{"formula": "SnS-type monolayer of Sn₂STe (Sn and S above, Sn and Te below)", "case": "relaxed from a polar start", "xc": "r2SCAN", "remark": "not checked against measurements", "cation effective charge over the full polar displacement [e]": 4.4}
{"formula": "an SnS-type monolayer of SnSiTe2 (Si and Te above, Sn and Te below)", "case": "relaxed from a polar start", "xc": "LDA", "remark": "not checked against measurements; another form is lower than the polar one", "cation effective charge over the full polar displacement [e]": 6.8}